Simulation summary

Q: What does hybrid DFT (HSE06) give for CoSiO4 in I-4, #82?
A: The energy of formation is -1.7 eV per atom.

Task: estimate the DFT (r2SCAN) result for BaIrAl in P4/nmm, #129.
Answer: energy of formation -0.6 eV per atom

Q: What does r²SCAN+rVV10 give for MoSbO5 in Cc, #9?
A: The energy of formation is -1.8 eV per atom.

Q: What does r²SCAN+U give for CaV2O5 in Pmmn, #59?
A: The energy of formation is -2.8 eV per atom.

Q: What does r²SCAN+U give for FeScRuO5 in Cmc21, #36?
A: The energy of formation is -2.1 eV per atom.

Task: estimate the r²SCAN+rVV10 result for CuSnOF7 in P-1, #2.
Answer: energy of formation -2.0 eV per atom

Q: What does DFT (r2SCAN) give for Au2RuO6 in C2/m?
A: The energy of formation is -0.3 eV per atom.

Q: What does r²SCAN+rVV10 give for 1T-niobium ditelluride in P-3m1, #164 (no spin)?
A: The energy of formation is -0.5 eV per atom.